amorphous multicomponent oxide with In, Ga and Zn cations in a mole ratio of 2:1:2, 18 non-hydroxyl O atoms (those within 4 Å of the defect) at an O vacancy holding two H (charge +2; as one H on metal and a hydroxyl; the missing O was bonded to 3 In and 1 Ga; nearest metals Ga at 1.8 Å, In at 2.3 Å, In at 2.5 Å, In at 2.5 Å and Ga at 3.6 Å) / r2SCAN meta-GGA (remark: not checked against measurements; a learned potential made the glass; without the cell's charged background, about 0.2 eV higher per unit of positive charge) / initial-state ⟨E$_B$(defect) − E$_B$(no defect)⟩ for the O 1s level of the same atoms: 0.21 eV
HfO$_2$/SiO$_2$/Si(110), model's 6 O atoms bonded to one Hf and one Si in the amorphous HfO2 in a stack / PBEsol on HSE06 geometries (remark: atoms' shifts narrowly missed their lab check; one small model of the interface; includes this model's interface dipole) / average initial-state O 1s XPS shift from the mean binding energy inside the amorphous SiO$_2$ on the top side of the channel: -0.51 eV / lowest initial-state O 1s XPS shift from the average binding energy inside the amorphous SiO$_2$ on the top side of the channel: -0.90 eV / highest O 1s binding energy shift neglecting final-state effects, measured from the average line inside the amorphous SiO$_2$ atop the channel: -0.06 eV
amorphous multicomponent oxide with In, Ga and Zn cations in a mole ratio of 2:1:1, 15 non-hydroxyl O atoms (those within 4 Å of the defect) at interstitial H (charge +1; as a hydroxyl; nearest metals Zn at 2.5 Å, Ga at 2.5 Å, In at 2.6 Å, Ga at 2.7 Å and In at 2.8 Å) / r2SCAN meta-GGA (remark: not checked against measurements; a learned potential made the glass; without the cell's charged background, about 0.2 eV higher per unit of positive charge) / initial-state ⟨E$_B$(defect) − E$_B$(no defect)⟩ for the O 1s level of the same atoms: 0.01 eV
amorphous Ga-Zn mixed oxide with a molar Ga-to-Zn ratio of 1:5, 11 O atoms (those within 4 Å of the defect) at an O vacancy holding one H (charge +1; as H on metal; the missing O was bonded to 1 Ga and 3 Zn; nearest metals Zn at 1.5 Å, Zn at 2.1 Å, Zn at 2.1 Å, Ga at 2.4 Å and Zn at 3.4 Å) / r2SCAN meta-GGA (remark: not checked against measurements; a learned potential made the glass; without the cell's charged background, about 0.2 eV higher per unit of positive charge) / initial-state ⟨E$_B$(defect) − E$_B$(no defect)⟩ for the O 1s level of the same atoms: 0.14 eV
amorphous In-Zn mixed oxide with a molar In-to-Zn ratio of 1:1, 13 non-hydroxyl O atoms (those within 4 Å of the defect) at interstitial H (charge +1; as a hydroxyl; nearest metals Zn at 2.5 Å, Zn at 2.6 Å, Zn at 2.6 Å, Zn at 2.7 Å and Zn at 2.7 Å) / r2SCAN meta-GGA (remark: not checked against measurements; a learned potential made the glass; the structure isn't a minimum in HSE06; includes a lasting rearrangement of the glass; without the cell's charged background, about 0.2 eV higher per unit of positive charge) / initial-state ⟨E$_B$(defect) − E$_B$(no defect)⟩ for the O 1s level of the same atoms: 0.05 eV
low-density a-InGaZnO$_4$ model with ρ = 5.24 g·cm⁻³, 11 non-hydroxyl O atoms (those within 4 Å of the defect) at interstitial H (charge +1; as a hydroxyl; nearest metals In at 2.4 Å, In at 2.6 Å, Ga at 2.9 Å, Ga at 3.0 Å and Zn at 3.2 Å) / r2SCAN meta-GGA (remark: not checked against measurements; a learned potential made the glass; without the cell's charged background, about 0.2 eV higher per unit of positive charge) / initial-state ⟨E$_B$(defect) − E$_B$(no defect)⟩ for the O 1s level of the same atoms: 0.17 eV
non-crystalline HfO$_2$ confined between the (001) faces of two TiN electrodes, model's 9 O atoms bonded to two Hf and one Ti in the amorphous HfO2 in a stack / PBEsol on r²SCAN geometries (remark: atoms' shifts narrowly missed their lab check; one small model of the interface; the stack has a lower, rebuilt form; the shift's zero is unsure by a few tenths of an eV) / average O 1s binding energy shift without final-state screening, with zero at the mean line in amorphous HfO$_2$ at a distance of 3 to 5.5 Å from the metal: -0.25 eV / lowest oxygen 1s core-level binding-energy shift (initial state) from the average over the amorphous HfO$_2$ region 3 to 5.5 Å from the metal: -0.55 eV / highest O 1s binding energy shift without final-state screening, with zero at the mean line in amorphous HfO$_2$ at a distance of 3 to 5.5 Å from the metal: 0.02 eV
amorphous Ga$_2$O$_3$, 15 O atoms (those within 4 Å of the defect) at an O vacancy holding one H (charge +1; as H on metal; the missing O was bonded to 3 Ga; nearest metals Ga at 1.9 Å, Ga at 2.2 Å, Ga at 2.3 Å, Ga at 3.3 Å and Ga at 3.7 Å) / r2SCAN meta-GGA (remark: not checked against measurements; a learned potential made the glass; without the cell's charged background, about 0.2 eV higher per unit of positive charge) / initial-state ⟨E$_B$(defect) − E$_B$(no defect)⟩ for the O 1s level of the same atoms: 0.06 eV